Calculated properties

formula & case & method & remark & electric quadrupole coupling constant C_Q of the O-17 nucleus [MHz] \\
\hline
non-crystalline InGaZnO$_{4}$ & O atom (bonded to 1 Ga and 3 Zn; 3.52 Å from the defect) at interstitial H (charge -1; as H on metal; nearest metals Zn at 1.7 Å, In at 1.9 Å, Zn at 2.4 Å, In at 3.1 Å and Ga at 3.5 Å) & HSE06 on r2SCAN geometries & such values missed their lab check; a learned potential made the glass; usually not the lowest form at this charge & 2.13 \\
amorphous In-Ga-Zn oxide (In:Ga:Zn = 1:1:4) & O atom (bonded to 2 In and 2 Zn at 1.95 to 2.40 Å), defect-free, quenched sample 3 & LAK on r2SCAN geometries & such values missed their lab check; a learned potential made the glass & -3.18 \\
a-InGaZnO (In:Ga:Zn = 1:2:1) & O atom (bonded to 2 In and 1 Ga at 1.86 to 2.07 Å), quenched structure 4, no defects & LAK on r2SCAN geometries & such values missed their lab check; a learned potential made the glass & 4.65 \\
a-InGaZnO (In:Ga:Zn = 4:2:3) & O atom (bonded to 2 Ga and 1 Zn; 2.85 Å from the defect) at an O vacancy holding one H (charge -1; as H on metal; the missing O was bonded to 2 In and 1 Ga; nearest metals In at 1.9 Å, In at 2.1 Å, Ga at 2.9 Å, In at 3.1 Å and Ga at 3.2 Å) & LAK on r2SCAN geometries & such values missed their lab check; a learned potential made the glass; it may ionize in a larger cell; metals trap two of the electrons, and in HSE06 such forms are almost never as stable as charge +1; includes a lasting rearrangement of the glass & 5.11 \\